formula & case & method & independent-particle refractive index in the long-wavelength limit & Δn(ω→0) in the IPA & lab value \\
\hline
alpha-FeF3 & gap: HSE06, wavelength: 589, thickness: 500 & r2SCAN+rVV10 with independent particles and HSE06's gap, at long wavelengths & 1.63 & 0.019 & refractive index 1.54 (rhombohedral, single crystal, at 525 nm) \\